Calculations on an O atom (neighbours Ga at 1.83 Å (which has 4 O), In at 2.09 Å (6 O), In at 2.27 Å (6 O); 2.55 Å from the defect) at an O vacancy with one H 2.1 Å away (charge -1; as H on metal; the missing O was bonded to 1 In and 3 Zn; the metals nearest to the vacant site are Zn at 1.6 Å, Zn at 1.9 Å, In at 2.0 Å, Zn at 2.7 Å and Zn at 3.3 Å) in amorphous indium gallium zinc oxide with an atomic ratio of In:Ga:Zn = 3:1:1 with LAK ΔSCF on r2SCAN geometries (remark: not checked against measurements; a learned potential made the glass; it may ionize in a larger cell; metals trap two of the electrons, and in HSE06 such forms are almost never as stable as charge +1; without the cell's charged background, about 0.2 eV higher per unit of positive charge) yield a ΔE_B(O 1s) with respect to the pristine-film O average of -0.33 eV.
With r2SCAN ΔSCF, we obtain for Be on Ga's site next to C on O's site in β-Ga2O3 (space group C2/m) (charge +1, on the O site with 3 Ga at 1.84 to 1.94 Å and the Ga site with 4 O at 1.84 to 1.87 Å, atom: O with 1 C at 1.28 Å and 1 Ga at 1.97 Å, 1.3 Å from the defect) (remark: such values missed their lab check) an O 1s core-level shift relative to the same site in the perfect crystal of 2.18 eV, a ΔE_B(O 1s) relative to the perfect-crystal O site average of 1.96 eV, an O 1s BE shift due to initial-state effects, relative to the same lattice site in the pristine bulk of 2.17 eV and a final-state relaxation contribution to the O 1s BE shift from the perfect-lattice value at the same site of 0.01 eV.
Calculations on an O atom (neighbours In at 2.03 Å (which has 5 O), In at 2.08 Å (3 O), In at 2.09 Å (5 O); 2.55 Å from the defect) at an O vacancy (charge 0; the missing O was bonded to 3 In; nearest metals In at 1.5 Å, In at 2.2 Å, In at 2.6 Å, In at 3.5 Å and Zn at 3.5 Å) in amorphous indium gallium zinc oxide with an atomic ratio of In:Ga:Zn = 5:1:6 with HSE06 ΔSCF on r2SCAN geometries (remark: not checked against measurements; a learned potential made the glass; includes a lasting rearrangement of the glass) yield a ΔE_B(O 1s) with respect to the pristine-film O average of -0.32 eV.
Calculations on an Al–Lu defect pair (Al_Hf–Lu_Hf) in baddeleyite-type HfO2 (charge -2, atom: O with 1 Al at 1.86 Å, 1 Hf at 2.07 Å and 1 Lu at 2.21 Å, 1.9 Å from the defect) with HSE06 ΔSCF on r2SCAN geometries (remark: such values missed their lab check) yield an O 1s core-level shift relative to the same site in the perfect crystal of -0.99 eV and a ΔE_B(O 1s) relative to the perfect-crystal O site average of -1.25 eV.
With LAK ΔSCF on r2SCAN geometries, we obtain for an O atom (neighbours Ga at 1.84 Å (which has 4 O), Ga at 1.85 Å (4 O), Zn at 1.93 Å (4 O); 3.76 Å from the defect) at an O vacancy (charge +2; the missing O was bonded to 2 Ga and 1 Zn; nearest metals Ga at 1.9 Å, Zn at 2.0 Å, Ga at 2.7 Å, Ga at 3.3 Å and Zn at 3.4 Å) in amorphous Ga-Zn oxide (Ga:Zn = 1:1) (remark: not checked against measurements; a learned potential made the glass; without the cell's charged background, about 0.2 eV higher per unit of positive charge) a ΔE_B(O 1s) with respect to the pristine-film O average of 0.23 eV.
With PBEsol ΔSCF on r2SCAN+rVV10 geometries, we obtain for an O atom (bonded to C and Si, and to Zr of the surface; accepting an H bond from O; one of 3 alike) of intact adsorbed Si(nPr)(OMe)3 on hydroxylated monoclinic ZrO2 (-111) facet with 4.5 μ-OH groups per nm² (surface coverage 0.75 nm⁻²) (remark: not checked against measurements; a bond of the surface opens) a core-level O 1s binding-energy shift (relative to O bonded to C and Si in gaseous Si(nPr)(OMe)3) of -0.40 eV.
With HSE06 ΔSCF on r2SCAN geometries, we obtain for an O atom (neighbours Zn at 1.89 Å (which has 3 O), Zn at 1.99 Å (5 O), Zn at 2.00 Å (4 O), In at 2.23 Å (5 O)) in amorphous In-Ga-Zn oxide (In:Ga:Zn = 1:3:6) (defect-free, quenched sample 5) (remark: not checked against measurements; a learned potential made the glass) a ΔE_B(O 1s) with respect to the pristine-film O average of -0.02 eV.
Calculations on an O atom (bonded to C; O-C 1.13 Å) of intact adsorbed Mo(CO)6 on bare β-Si3N4(0001) (coverage 0.67 per nm²) with r2SCAN ΔSCF on r2SCAN+rVV10 geometries (remark: not checked against measurements; the surface is metastable, as it has a lower form; at best metastable, as a reacted form is lower; less sure, as electrons probably drifted into a level that the hole pulls down) yield a core-level O 1s binding-energy shift relative to O bonded to C in gaseous hexacarbonylmolybdenum of 0.02 eV and a final-state (screening) part of the O 1s shift (relative to O bonded to C in gaseous hexacarbonylmolybdenum) of -0.88 eV.